Within RPBE, a single Ir adatom at a close-packed step of Ni(100) (remark: the adatom is metastable, as it's lower once it enters or rearranges the surface) is found to have a nearest-neighbor Ni distance at the step foot of 2.43 angstrom, a Bader charge at the foot of the step of -0.38 e and an absolute Hirshfeld spin moment at the foot of the step of 1.31 Bohr magnetons.